Computed values

At the r²SCAN level, the 197Au Mössbauer spectrum of Mg10Ag3Au3 (P-62m) shows an Au Mössbauer ΔEQ of -0.64 mm/s, a zz component of the Au electric-field-gradient tensor in its principal axis system of -6.01 ×10²¹ V/m² and a ηQ(Au) of 0.22.

At the r²SCAN level, tetragonal Zr₄IrPd (P4/mcc, No. 124) shows a zz component of the Ir electric-field-gradient tensor in its principal axis system of -21.7 ×10²¹ V/m² and a ηQ(Ir) of 0.00.

At the r²SCAN level, orthorhombic CePu₂H₈ (Immm, No. 71) shows a Ce 5d projected DOS at the Fermi level (states/eV per Ce atom) of 0.12, a Ce 4f projected DOS at the Fermi level (states/eV per Ce atom) of 0.12, a Pu 6d projected DOS at the Fermi level (states/eV per Pu atom) of 0.12, a Pu 5f projected DOS at the Fermi level (states/eV per Pu atom) of 1.18 and a H 1s projected DOS at the Fermi level (states/eV per H atom) of 0.007.

At the r2SCAN + spin-orbit coupling level, cubic NbCoCuAl (F4̄3m, No. 216) shows an orbital magnetic moment of niobium with spins along [1 1̄ 1] of -0.012 μ_B, an orbital magnetic moment of cobalt with spins along [1 1̄ 1] of 0.039 μ_B and an orbital magnetic moment of cobalt with spins along [110] of 0.045 μ_B.